First-principles data

* Ga2SeS, two-dimensional structure, biaxial strain ε_∥ = +1%: HSE06@PBE (remark: doubtful) CBM depth below vacuum 3.74 eV
* GeBi2Te4, two-dimensional structure, +0.5% in-plane uniaxial strain perpendicular to the shortest lattice vector: revPBE (remark: doubtful) CBM depth below vacuum 4.28 eV
* ZrTiSn2S8, sheet, +2% biaxial strain in its plane: PBE CBM depth below vacuum 6.32 eV
* MnCl2, two-dimensional structure: WC CBM depth below vacuum 4.44 eV
* GeBiInSe4, two-dimensional structure: PBEsol CBM depth below vacuum 4.88 eV
* SnSiSSe3, two-dimensional structure, in the unit cell of SnGeSSe3: PBEsol (remark: doubtful) CBM depth below vacuum 5.58 eV
* GeTe, sheet, -1% biaxial strain in its plane: rSCAN CBM depth below vacuum 3.39 eV
* Zn2PBr, two-dimensional structure, +0.75% uniaxial strain along the shortest lattice vector: HSE06@PBE (remark: doubtful) CBM depth below vacuum 3.62 eV